First-principles data

formula, space group, system, theory, remark, result
body-centered cubic vanadium, -, +0.75% uniaxial strain parallel to [111], GGA-PBEsol, -, "ρ × λ parallel to the c axis 3.342 10⁻¹⁶ Ω m²; strain energy per atom 0.172 meV per atom; σ (uniaxial, tension positive) 0.615 GPa"
ZnInF6, "R-3, no. 148", -, PET-MAD-S 1.6 (machine-learned potential), -, Voigt–Reuss–Hill shear modulus 24.22 GPa; E_VRH 56.40 GPa; C11 53.11 GPa; C12 -3.10 GPa; C13 25.59 GPa; C33 76.62 GPa
Cs2TeBr3Cl3, Cm, -, HSE, -, transverse wave speed c_T in a polycrystalline solid 1.119 km s⁻¹; Debye temperature from elastic wave velocities 111.1 K
RbKCaSnO4, "P2/m, no. 10", "biaxial ε_∥ = +3%, (001) plane", PBEsol+D3, -, volume 15.6 Å³ per atom
ZrAuGa, "F-43m, no. 216", -, GGA-PBEsol, doubtful, mean clamped-ion dielectric constant 22.63; mean long-wavelength refractive index 4.757
TaNbSn, "I4mm, no. 107", -, GGA-PBEsol, -, bulk elastic modulus 172 GPa
Zr2SnS5Se, "P3m1, no. 156", -, PET-OMAD-S+D3(BJ) (machine-learned potential), -, lowest zone-center optical phonon frequency (negative if imaginary) 32.62 cm⁻¹
LiCu3TiS4, "P-43m, no. 215", -, HISS, -, C44 23.59 GPa; Poisson's ratio (Hill) 0.268; aggregate compressional wave velocity V_P 4.841 km s⁻¹; transverse wave speed c_T in a polycrystalline solid 2.727 km s⁻¹; Debye temperature from elastic wave velocities 340.9 K
Ga2Al3O8, "C2/m, no. 12", "biaxial ε_∥ = -1%, (010) plane", SevenNet-0 (machine-learned potential), -, lowest zone-center optical phonon frequency (negative if imaginary) 142.8 cm⁻¹
AuSn, "Pnma, no. 62", -, r²SCAN, without LO-TO splitting, maximum zone-center phonon frequency (no LO-TO splitting) 144 cm⁻¹
Ti2SiGe, Pm, -, PET-MAD-S 1.6 (machine-learned potential), -, frequency of the highest optical mode at Γ in the computed cell 387.3 cm⁻¹; mixing enthalpy with respect to Cmcm TiSi and Cmcm TiGe 13.93 meV per atom
ZrRhCuSi2, "I-4m2, no. 119", -, GGA-PBEsol, without LO-TO splitting, maximum zone-center phonon frequency (no LO-TO splitting) 518 cm⁻¹
BaAg2Sn2, "I4/mmm, no. 139", -, r²SCAN, -, density of electronic states g(E) within roughly 0.2 eV on either side of the Fermi level 0.358 states/eV per atom
CsTlCu2Br2Cl2, "C2, no. 5", -, DFT-LDA, -, calculated electronic band gap 2.54 eV
Cs2HfBrI5, "I4mm, no. 107", -, DD-r2SCANH+SOC, -, calculated direct band gap 3.953 eV
HfZr3Pt2, P4mm, -, optB88-vdW, -, calculated electronic band gap 0.00 eV